Calculated properties

Compound	Symmetry	Case	Method	Result
CoCu	P3m1	+1.5% equibiaxial strain in (0001)	PBE	average volume per atom 12 Å³/atom
ordered Sr0.5Ca0.5ZrO3	P4/mmm	-	WC	me* 0.49 m₀
PtNi	R-3m	-	EAM (force field)	average volume per atom 13 Å³/atom
Mg6O5S	P2/m	-0.75% [010] uniaxial strain	PBEsol	me* 0.31 m₀
Hg7SeSTe5	Cm	-	LDA	average volume per atom 31 Å³/atom
CaZnO2	R3m	-	PBEsol	average volume per atom 14 Å³/atom
Al2NP	P-6m2	-	LDA	average volume per atom 19 Å³/atom
KNaNiF4	P4/mmm	-	PBE+U	magnetization M 0.0 μB per atom